When CdCl2-type MgCl2 is calculated with r²SCAN+rVV10 (remark: without LO-TO splitting), the top zone-centre optical mode is 350 1/cm.
When BaSrZnAs2 (space group Cmc21) is calculated with r²SCAN with spin–orbit coupling (remark: The undoped crystal's own electrons and holes change the coefficient by 10 μV/K or more up to 10¹⁸ per cm³ at 900 K, and the second set's often at heavier doping and lower temperature too. Those values hang on the gap, and on giving electrons and holes the same relaxation time. r2SCAN usually makes a gap too narrow. HSE06 gives these bands a gap of 1.08 eV), the Seebeck coefficient Sa of the undoped material at 600 K is -203 μV K⁻¹, the Seebeck coefficient Sa of the undoped material at 900 K is -203 μV K⁻¹, the Seebeck coefficient along b at zero doping and T = 600 K is 79 μV K⁻¹, the Seebeck coefficient along b at zero doping and T = 900 K is 134 μV K⁻¹, the thermoelectric power of the undoped crystal parallel to the c axis at 600 K is -330 μV K⁻¹ and the thermoelectric power of the undoped crystal parallel to the c axis at 900 K is -164 μV K⁻¹.
When CuZn2GaS4 (space group I-42m) is calculated with r2SCAN meta-GGA, the largest longitudinal piezoelectric stress constant is 0.13 C m⁻², the largest longitudinal piezoelectric modulus d is 1.3 pC/N, the maximum shear piezoelectric charge constant is 2.3 pC/N, the hydrostatic d coefficient magnitude is 0.0 pC/N, the piezoelectric voltage constant g33 maximized over crystal orientation is 16.0 mV m/N and the max. thickness-mode k² is 0.1 %.
We ran r²SCAN+U on gadolinite-(Y) (Y2Be2FeSi2O10) (at 300 K) and found that its ω at 50% κph accumulation (100 nm grains) is 94 1/cm and its ω at 90% κph accumulation (100 nm grains) is 328 1/cm.
We ran r²SCAN with spin–orbit coupling on holes in tetragonal Hf2Ni2AlSb (space group I-42d) (remark: The undoped crystal's own electrons and holes change the coefficient by 10 μV/K or more up to 10¹⁹ per cm³ at 600 K and up to 10²⁰ at 900 K, and the second set's often at heavier doping and lower temperature too. Those values, of which some even have their sign reversed, hang on the gap, and on giving electrons and holes the same relaxation time. HSE06 gives these bands a gap of 0.59 eV) and found that its thermoelectric power (TEP) at 900 K with doping of 1e+18 per cubic centimetre is -252 μV K⁻¹, its thermoelectric power (TEP) at 900 K with doping of 1e+19 per cubic centimetre is -119 μV K⁻¹, its thermoelectric power (TEP) at 900 K with doping of 1e+20 per cubic centimetre is 355 μV K⁻¹ and its thermoelectric power (TEP) at 900 K with doping of 1e+21 per cubic centimetre is 214 μV K⁻¹.
We ran r²SCAN+U on orthorhombic La3FeO7 (space group Cmcm) and found that its rms displacement of La along the a axis at 298 K is 0.077 Å, its La rms displacement from equilibrium along b, ⟨u_b²⟩^(1/2), at 298 K is 0.112 Å, its square root of the c-axis mean-square displacement (MSD) of La at 298 K is 0.078 Å, its rms displacement of Fe along the a axis at 298 K is 0.067 Å, its Fe rms displacement from equilibrium along b, ⟨u_b²⟩^(1/2), at 298 K is 0.073 Å and its square root of the c-axis mean-square displacement (MSD) of Fe at 298 K is 0.069 Å.
When CoGa3 (space group P42/mnm) is calculated with r2SCAN meta-GGA, the median phonon energy weighted by contribution to the resistivity at 77 K is 8.1 meV.
When free carriers (electrons) in rhombohedral Cs3(B12H12)Cl (space group R-3m) is calculated with r²SCAN with spin–orbit coupling, the (S²σ/τ)_max at room temperature subject to abs(S) ≥ 100 μV/K is 3.2 ×10¹⁰ W/(m K² s) and the (S²σ/τ)_max at T = 600 K subject to abs(S) ≥ 100 μV/K is 15 ×10¹⁰ W/(m K² s).
When SrBi4S7 (space group Cm) is calculated with r²SCAN+rVV10 (remark: without LO-TO splitting), the top zone-centre optical mode is 291 1/cm.
When monoclinic C5H6O6U (space group P21/c) is calculated with r²SCAN+rVV10, the first moment of the normalized uranium partial phonon density of states is 137 1/cm, the first moment of the normalized hydrogen partial phonon density of states is 1684 1/cm, the first moment of the normalized carbon partial phonon density of states is 881 1/cm and the first moment of the normalized oxygen partial phonon density of states is 465 1/cm.
We ran r²SCAN+U on tetragonal Mg14ZnCoO16 (space group P4/mmm) (at 300 K) and found that its phonon thermal conductivity is 27 W/(m K), its lattice contribution to thermal conductivity in the isotopically pure limit is 28 W/(m K), its phonon thermal conductivity κph in grains of size 100 nm is 12 W/(m K), its lattice component of thermal diffusivity is 8.0 mm²/s, its CV/V is 3.32 MJ/(m³ K) and its heat-capacity-weighted anharmonic linewidth (% of frequency) is 0.94.
We ran r2SCAN meta-GGA on orthorhombic Er2S3 (space group Pnma) (at 300 K) and found that its a-axis lattice thermal conductivity is 2.9 W/(m K), its κL,b is 4.5 W/(m K) and its c-axis lattice thermal conductivity is 3.0 W/(m K).
When orthorhombic Mn3V2O8 (at 300 K) is calculated with r²SCAN+U, the third-order force as a percentage of the second-order force for classical thermal displacements is 16, the Γ_4ph as a percentage of Γ_total for heat-carrying phonons is 5 and the Wigner coherence term as a percentage of total κL is 12.
We ran r2SCAN meta-GGA on rhombohedral SrHf(BO3)2 (space group R-3) and found that its clamped-ion dielectric permittivity ε(∞) is 3.13, its ionic contribution to the dielectric constant is 7.69, its refractive index n is 1.77, its optical anisotropy Δn is 0.131, its sub-gap reflectivity R is 0.077 and its αe is 12.0 Å³ per formula unit.
When sodalite-type Ca4Al6O13 is calculated with r2SCAN meta-GGA, the electronic band gap at room temperature from the r2SCAN meta-GGA is 3.50 eV.
When orthorhombic Nb3GaC (space group Cmcm) is calculated with r2SCAN meta-GGA, the temperature coefficient of resistivity at room temperature is 0.39 % per K, the specific electrical resistance at 77 K is 6.2 μΩ-cm, the lowest 8 nm nanowire resistivity among the three axes at room temperature is 51 μΩ-cm, the current-weighted electron mean free path at room temperature is 4.2 nm, the τ_Drude (300 K) is 9.0 fs and the electronic thermal conductivity LσT at room temperature (Wiedemann–Franz) is 15 W/(m K).